the aqueous reaction Si(CH3)3(OSiF3) + H2O → Si(OH)(CH3)3 + SiF3(OH) (undissociated molecules at 1 mol/L in pure water, no explicit solvent) was studied in ωB97M-V/SMD//B3LYP-D4 (remark: checked against only a few measurements), where its free-energy change ΔG from reactants to products at 25 °C equals 12.1 kJ mol⁻¹ and its electronic energy change of the reaction equals 30.1 kJ mol⁻¹.